DFT results

amorphous In-Zn-O with In:Zn = 1:5, O atom (bonded to 1 In and 3 Zn; 3.45 Å from the defect) at an O vacancy (charge 0; the missing O was bonded to 1 In and 3 Zn; nearest metals Zn at 1.6 Å, Zn at 2.1 Å, Zn at 2.3 Å, In at 2.6 Å and Zn at 3.3 Å) by r²SCAN (remark: such values missed their lab check; a learned potential made the glass; the sign means little, as η is near 1) → C_Q(¹⁷O) 2.24 MHz, quadrupolar asymmetry parameter ηQ 0.95
amorphous Ga-Zn-O with Ga:Zn = 1:1, O atom (bonded to 1 Ga and 2 Zn; 3.36 Å from the defect) at an O vacancy (charge 0; the missing O was bonded to 2 Ga and 1 Zn; nearest metals Zn at 1.5 Å, Ga at 1.6 Å, Ga at 2.5 Å, Zn at 3.0 Å and Ga at 3.3 Å) by r²SCAN (remark: such values missed their lab check; a learned potential made the glass) → C_Q(¹⁷O) 5.60 MHz, quadrupolar asymmetry parameter ηQ 0.33
amorphous multicomponent oxide with In, Ga and Zn cations in a mole ratio of 2:1:2, O atom (bonded to 1 In, 2 Ga and 1 Zn; 2.57 Å from the defect) at an O vacancy holding two H (charge +2; as one H on metal and a hydroxyl; the missing O was bonded to 2 In and 1 Zn; nearest metals In at 1.8 Å, Zn at 2.5 Å, Zn at 2.7 Å, In at 2.8 Å and Zn at 3.2 Å) by LAK on r²SCAN geometries (remark: such values missed their lab check; a learned potential made the glass; the structure isn't a minimum in HSE06; includes a lasting rearrangement of the glass) → C_Q(¹⁷O) 1.74 MHz
amorphous In-Ga-Zn oxide (In:Ga:Zn = 2:1:3), O atom (bonded to 1 In and 3 Zn at 1.96 to 2.30 Å), defect-free, quenched sample 4 by r²SCAN (remark: such values missed their lab check; a learned potential made the glass) → C_Q(¹⁷O) 3.07 MHz, quadrupolar asymmetry parameter ηQ 0.12
amorphous In-Ga-Zn oxide (In:Ga:Zn = 1:2:1), O atom (bonded to 2 Ga and 1 Zn; to 2 Ga and 2 Zn without the defect; 2.91 Å from the defect) at an O vacancy with one H 3.3 Å away (charge -1; as H on metal; the missing O was bonded to 2 Ga and 1 Zn; the metals nearest to the vacant site are In at 1.5 Å, Ga at 1.8 Å, Zn at 2.1 Å, In at 3.2 Å and Ga at 3.3 Å) by HSE06 on r²SCAN geometries (remark: such values missed their lab check; a learned potential made the glass; metals trap two of the electrons, and in HSE06 such forms are almost never as stable as charge +1) → C_Q(¹⁷O) 5.46 MHz
amorphous In-Ga-O with In:Ga = 1:2, O atom (bonded to 3 Ga; 2.35 Å from the defect) at an O vacancy (charge 0; the missing O was bonded to 2 Ga; nearest metals Ga at 1.6 Å, Ga at 1.7 Å, Ga at 2.6 Å, In at 3.3 Å and In at 3.5 Å) by HSE06 on r²SCAN geometries (remark: such values missed their lab check; a learned potential made the glass) → C_Q(¹⁷O) 4.35 MHz
amorphous In-Zn-O with In:Zn = 5:1, O atom (bonded to 4 In at 2.09 to 2.42 Å), defect-free, melt-quenched sample 4 by r²SCAN (remark: such values missed their lab check; a learned potential made the glass; the sign means little, as η is near 1) → C_Q(¹⁷O) 2.82 MHz, quadrupolar asymmetry parameter ηQ 0.97
amorphous Ga-Zn oxide (Ga:Zn = 2:1), O atom (bonded to 2 Ga and 1 Zn; 3.66 Å from the defect) at interstitial H (charge -1; as H on metal; nearest metals Zn at 1.6 Å, Zn at 1.7 Å, Zn at 2.8 Å, Ga at 3.0 Å and Zn at 3.1 Å) by HSE06 on r²SCAN geometries (remark: such values missed their lab check; a learned potential made the glass; usually not the lowest form at this charge) → C_Q(¹⁷O) 5.77 MHz
amorphous In-Ga oxide (In:Ga = 2:1), O atom (bonded to 3 In and 1 Ga; 2.90 Å from the defect) at interstitial H (charge -1; as a hydroxyl; nearest metals In at 2.6 Å, In at 2.8 Å, In at 2.8 Å, In at 2.8 Å and Ga at 2.8 Å) by HSE06 on r²SCAN geometries (remark: such values missed their lab check; a learned potential made the glass; metals trap two of the electrons, and in HSE06 such forms are almost never as stable as charge +1; includes a lasting rearrangement of the glass) → C_Q(¹⁷O) 2.22 MHz
amorphous multicomponent oxide with In, Ga and Zn cations in a mole ratio of 1:3:6, O atom (bonded to 2 Ga and 1 Zn; 3.08 Å from the defect) at an O vacancy (charge +2; the missing O was bonded to 4 Zn; nearest metals Zn at 2.4 Å, Zn at 2.8 Å, Zn at 3.0 Å, Zn at 3.1 Å and Ga at 3.6 Å) by LAK on r²SCAN geometries (remark: such values missed their lab check; a learned potential made the glass; includes a lasting rearrangement of the glass) → C_Q(¹⁷O) 5.12 MHz
amorphous Ga-Zn-O with Ga:Zn = 1:5, O atom (bonded to 1 Ga and 3 Zn; 3.00 Å from the defect) at an O vacancy (charge 0; the missing O was bonded to 2 Ga and 1 Zn; nearest metals Ga at 1.3 Å, Ga at 1.5 Å, Zn at 2.6 Å, Zn at 3.1 Å and Zn at 3.1 Å) by LAK on r²SCAN geometries (remark: such values missed their lab check; a learned potential made the glass) → C_Q(¹⁷O) 1.29 MHz
amorphous multicomponent oxide with In, Ga and Zn cations in a mole ratio of 4:1:1, O atom (bonded to 2 In, 1 Ga and 1 Zn; to 2 In and 1 Zn without the defect; 2.61 Å from the defect) at interstitial H (charge -1; as H on metal; nearest metals Zn at 1.7 Å, In at 1.8 Å, Ga at 2.8 Å, In at 3.3 Å and In at 3.4 Å) by LAK on r²SCAN geometries (remark: such values missed their lab check; a learned potential made the glass; usually not the lowest form at this charge) → C_Q(¹⁷O) 1.06 MHz
amorphous In-Ga-O with In:Ga = 1:1, O atom (bonded to 2 In and 1 Ga at 1.81 to 2.17 Å), defect-free, melt-quenched sample 5 by r²SCAN (remark: such values missed their lab check; a learned potential made the glass) → C_Q(¹⁷O) 5.03 MHz, quadrupolar asymmetry parameter ηQ 0.83
amorphous multicomponent oxide with In, Ga and Zn cations in a mole ratio of 1:4:1, O atom (bonded to 2 Ga and 2 Zn; 3.16 Å from the defect) at an O vacancy holding one H (charge -1; as H on metal; the missing O was bonded to 2 Ga and 1 Zn; nearest metals Zn at 1.6 Å, Ga at 1.7 Å, Ga at 1.9 Å, Ga at 3.2 Å and Ga at 3.2 Å) by r²SCAN (remark: such values missed their lab check; a learned potential made the glass; metals trap two of the electrons, and in HSE06 such forms are almost never as stable as charge +1) → C_Q(¹⁷O) -2.94 MHz, quadrupolar asymmetry parameter ηQ 0.51
amorphous multicomponent oxide with In, Ga and Zn cations in a mole ratio of 3:1:1, O atom (bonded to 4 In; 3.39 Å from the defect) at an O vacancy (charge 0; the missing O was bonded to 3 In; nearest metals In at 1.7 Å, In at 1.9 Å, In at 2.0 Å, In at 3.6 Å and Zn at 3.7 Å) by LAK on r²SCAN geometries (remark: such values missed their lab check; a learned potential made the glass) → C_Q(¹⁷O) -1.37 MHz
amorphous Ga-Zn-O with Ga:Zn = 1:2, O atom (bonded to 1 Ga and 2 Zn at 1.87 to 1.92 Å), defect-free, melt-quenched sample 5 by HSE06 on r²SCAN geometries (remark: such values missed their lab check; a learned potential made the glass) → C_Q(¹⁷O) 4.85 MHz